DFT results

r2SCAN+rVV10//rev-vdW-DF2 gives the reaction Ru(PhEt)(chd)* + O* → Ru(cyclo[C(CHCH3)CHCHCHCHCH])(chd)* + OH* on Ru(10-11) (PhEt: ethylbenzene, chd: 1,3-cyclohexadiene) (remark: the same calculation in rev-vdW-DF2 missed its lab check) a barrier height from the separately adsorbed reactants of 1.69 eV. LAK on r2SCAN geometries predicts that a Zn atom (bonded to 4 O; 3.72 Å from the defect) at interstitial H (charge -1; as a hydroxyl; nearest metals Ga at 2.3 Å, Ga at 2.4 Å, Zn at 2.6 Å, Zn at 2.6 Å and Zn at 2.6 Å) in amorphous 2:1:1 indium-gallium-zinc oxide (remark: such values missed their lab check; a learned potential made the glass; it may ionize in a larger cell; metals trap two of the electrons, and in HSE06 such forms are almost never as stable as charge +1) has a ⁶⁷Zn NQCC (C_Q) of -10.1 MHz. r2SCAN+rVV10 predicts that Pca2₁ HfO2 with 18.8% Sb on cation sites, compensated by vacancies on 4.69% of O sites (stress-free, one quasi-random Hf26Sb6O61 cell, single domain, axis 1 the long one and 3 along the polarization as counted from fluorite) has a clamped-ion piezoelectric constant e33 of 0.64 C/m², an e33 − e33^(0), with e33^(0) the clamped-ion term of -1.80 C/m² and a clamped-ion elastic constant C33 of 402 GPa. r²SCAN predicts that the jump of one solute Zn atom into a neighboring Rh vacancy in Rh (Fm-3m) (2.69 Å jump with fractional vector 0, 0.5, 0.5) (remark: not checked against measurements) has an activation barrier for the jump of 0.65 eV. unimolecular rate theory on ωB97M-V//PBE0-D3(BJ) gives gaseous WCl5 (10 Pa in 100 Pa of N2) (remark: this method missed its lab check on main-group rates; spin-orbit coupling is treated only roughly) a lg(k_upper / s⁻¹) at 100 °C, one-step unimolecular decomposition, sum over channels of -18.8, a lg(k_upper / s⁻¹) at 200 °C, one-step unimolecular decomposition, sum over channels of -11.3, a lg(k_upper / s⁻¹) at 300 °C, one-step unimolecular decomposition, sum over channels of -6.5, a lg(k_upper / s⁻¹) at 400 °C, one-step unimolecular decomposition, sum over channels of -3.3 and a temperature where the upper bound to the summed rate of one-step unimolecular decomposition pathways equals 0.01 s⁻¹ of 460 °C. r2SCAN+rVV10 gives an unsupported 6-cation-layer HfO2 (101) slab cleaved from the tetragonal P42/nmc phase (indexed on a 3.6 × 3.6 × 5.2 Å cell, with 2 H2O taken up on each face per 45 Å² cell) (remark: not checked against measurements; sensitive to the arrangement of H) a mean metal–ligand bond distance ⟨d⟩ in metal layer 1 numbered from the termination with the higher vacuum level of 2.114 Å, a mean metal–ligand bond distance ⟨d⟩ in metal layer 2 numbered from the termination with the higher vacuum level of 2.119 Å, a mean metal–ligand bond distance ⟨d⟩ in metal layer 3 numbered from the termination with the higher vacuum level of 2.133 Å, a mean metal–ligand bond distance ⟨d⟩ in metal layer 4 numbered from the termination with the higher vacuum level of 2.137 Å, a mean metal–ligand bond distance ⟨d⟩ in metal layer 5 numbered from the termination with the higher vacuum level of 2.121 Å and a mean metal–ligand bond distance ⟨d⟩ in metal layer 6 numbered from the termination with the higher vacuum level of 2.114 Å. ωB97X-D3(BJ) gives gaseous SbHF2⁻ (doublet, anion of: difluorohydridoantimony) a ZPE correction of 0.237 eV. r2SCAN-D4/SMD//B3LYP-D4 with 12 explicit outer waters gives the conversion of [MoO2(C2H4NO2)(OH)(H2O)] to [MoO2(C2H4NO2)(C2H5NO2)(OH)] in water with uptake of C2H5NO2 and release of H2O (ligand, in any protonation state: glycinate) (remark: not checked against measurements, and ωB97M-V/SMD's mean absolute error on binding constants is 1.8 log units) a common logarithm of the reaction equilibrium constant at 25 °C of 0.7. r2SCAN+rVV10 gives the reaction HfCp(NMe2)3 → C11H22HfN3* + H* (by C-H scission; HfCp(NMe2)3 = (cyclopentadienyl)tris(dimethylamido)hafnium) at a full inhibitor layer of butylphosphonic acid (bound by BuPO3H2 → PC4H10O3* + ½ H2; 5.4 per nm²), less one molecule per cell, on clean tungsten (110) surface (1.48 nm² cell) (remark: not checked against measurements; from a constrained structure, not a true saddle; the reference layer relaxed to a lower form) a transition-state energy referenced to the reactants at infinite separation of 5.17 eV, an activation energy E_a referenced to the adsorbed state of 5.80 eV and a change in transition-state energy on inhibition, inhibited minus uninhibited, most favourable site on each surface of 8.38 eV. ωB97M-V/SMD//B3LYP-D4 gives hydrolysis of the Ge–Si bond in the SiGe cluster model GeH(GeH3)(SiH3)-SiH3 by H2O in aqueous solution (3 further explicit waters, in pure water, direct path with no adduct) (remark: this method missed its lab check; in ωB97M-V/SMD it lies below a neighboring minimum, so is no barrier from that side) a free energy at 25 °C of the second activated complex (2 hydrogen transfers) relative to the sum of the individual reactant free energies of 188.9 kJ mol⁻¹. r2SCAN+rVV10 predicts that a (001)-oriented polar orthorhombic Hf0.5Zr0.5O2 film (space group Pca2_1) between two short-circuited IrAl(110) electrodes (8 cation planes thick, ordered alloy, CsCl-type IrAl strained to fit the film, abrupt single-domain model, polarization counted from cubic fluorite, polarized from bottom to top, with one O moved from the film's outermost layer into the electrode at the bottom interface, one per 79 Å², neutral cell) (remark: not checked against measurements; an unfinished lab check has two electrodes in the wrong order) has an E(O moved into electrode) − E(O on its original site) of 3.03 eV. harmonic transition-state theory on r2SCAN+rVV10//rev-vdW-DF2 gives the reaction CHC* + O* → C2* + OH* on the Ir(211) surface (remark: the same calculation in rev-vdW-DF2 missed its lab check on barriers) a log10 of the forward rate constant in s⁻¹ at 200 °C, per site at unit coverages of -10.5, a log10 of the forward rate constant in s⁻¹ at 300 °C, per site at unit coverages of -6.4, a log10 of the forward rate constant in s⁻¹ at 400 °C, per site at unit coverages of -3.4 and a log10 of the reverse rate constant in s⁻¹ at 300 °C, per site at unit coverages of -3.1. RPBE-D3//r2SCAN+rVV10 gives HCl on the wurtzite ZnO(10-10) facet, hydroxylated with 3.0 terminal and 3.0 bridging OH per nm² and carrying 3.0 H2O per nm² (coverage 0.75 per nm², reacted: split into Cl (unbound) and H (on O), 1 Cl-H bond opened) (remark: not checked against measurements; other products may be lower) a reactive adsorption energy from the gas (negative if exothermic) of -1.07 eV. LDA predicts that CaZrO3 perovskite ((111) film at +2% biaxial strain, space group P21/c, pseudocubic axes a ≤ b ≤ c) (remark: the same calculation in PBEsol on the r2SCAN+rVV10 structure missed its lab check) has an aa component of the electronic dielectric tensor of 4.71, an ε^∞_bb of 4.71 and an electronic (ion-clamped) permittivity along c of 4.64. r2SCAN-D4//ωB97X-D3(BJ) gives the gas-phase dissociative electron attachment e⁻ + Nb(NtBu)Cl2 → Nb(NtBu)Cl⁻ + Cl (remark: not checked against measurements; a ground state's spin is unsure) a thermochemical onset at 0 K of 3.56 eV. scalar-relativistic r2SCAN gives an isolated pair of neutral Rb and Pb atoms (lowest electronic state found, relative to the separate atoms) (remark: not checked against measurements; lacks spin-orbit coupling, which matters here) an interaction energy at a separation of 1.8 Å of 14.57 eV, an interaction energy at a separation of 2 Å of 7.274 eV, an interaction energy at a separation of 2.2 Å of 3.542 eV, an interaction energy at a separation of 2.4 Å of 1.357 eV, an interaction energy at a separation of 2.6 Å of -0.024 eV and an interaction energy at a separation of 2.8 Å of -0.803 eV. GGA-PBEsol gives chlorine substituted for copper at the (101)[010] symmetrical tilt grain boundary in theta-CuAl2 (one solute atom per 0.92 nm²) (remark: not checked against measurements; a lower structure of the clean boundary exists; the solute relaxes over 1 Å off that site) an energy of the solute at its most stable segregation site minus that on a substitutional site in bulk CuAl2 of -1.01 eV. CCSD(T)//PBE0-D3(BJ) gives the gas-phase reaction Te(NMe2)2 → Te(NMe2) + NMe2 (remark: not checked against measurements) a BDE at 298 K of 184.4 kJ mol⁻¹. r2SCAN+rVV10 predicts that Hf-substituted GaN in the zinc blende structure, 18.8% of cation sites, charge-balanced by empty cation sites (6.25% of cation sites) (stress-free, one quasi-random Ga36Hf9N48 cell) has a cell volume normalized per cation site of 23.76 Å3. PBE0-D3(BJ)//ωB97X-D3(BJ) gives the dissociative (e,2e) reaction of gas-phase BH2(OH) leading to neutral BH(OH) and the H⁺ ion (remark: not checked against measurements) a thermochemical onset at 0 K of 17.88 eV. HSE gives cadmium-site copper in wurtzite CdSe (P63mc) a Cu–Se nearest-neighbour bond length for charge 0 of 2.42 Å, a Δr(Cu) from the lattice site, q = 0 of 0.02 Å, a Cu–Se nearest-neighbour bond length for charge -1 of 2.45 Å and a Δr(Cu) from the lattice site, q = -1 of 0.02 Å. optB88-vdW//r2SCAN+rVV10 predicts that the reaction O-H* + HfCp(OMe)3 → O-Hf(C5H5)(OMe)2* + MeOH (HfCp(OMe)3 = (cyclopentadienyl)trimethoxohafnium) on a-MoO3 with 4.1 OH/nm² (Mo native oxide model) (1.46 nm² cell) (remark: r2SCAN+rVV10 missed its lab check on barriers; from a constrained structure, not a true saddle; includes a rearrangement of the surface; one patch of a glass that a learned potential made) has an activation energy E_a referenced to the adsorbed state of 0.99 eV. collision-limit rate theory on CCSD(T)//ωB97X-D3(BJ) predicts that the gas-phase ligand exchange AlH(CH3)2 + AlH(CH3)2 → AlH2(CH3) + Al(CH3)3 (remark: not checked against measurements; no saddle was found, and the real rate may be far lower; the pair may be trapped as a complex) has a common logarithm of an upper bound on the second-order rate coefficient in cm³ molecule⁻¹ s⁻¹ at 100 °C in the infinite-pressure limit of -10.2, a common logarithm of an upper bound on the second-order rate coefficient in cm³ molecule⁻¹ s⁻¹ at 200 °C in the infinite-pressure limit of -10.1, a common logarithm of an upper bound on the second-order rate coefficient in cm³ molecule⁻¹ s⁻¹ at 300 °C in the infinite-pressure limit of -10.1 and a common logarithm of an upper bound on the second-order rate coefficient in cm³ molecule⁻¹ s⁻¹ at 400 °C in the infinite-pressure limit of -10.0. ωB97M-V/C-PCM//B3LYP-D4 predicts that the aqueous cleavage of the Si-Si bond of SiH2(OH)-Si(GeH3)3 (a cluster model of SiGe) by HF (3 further explicit waters, etchant at 1 mol/L, associative path) (remark: this method missed its lab check) has a Gibbs free energy of the product complex relative to the separated reactants at 25 °C of -80.2 kJ mol⁻¹.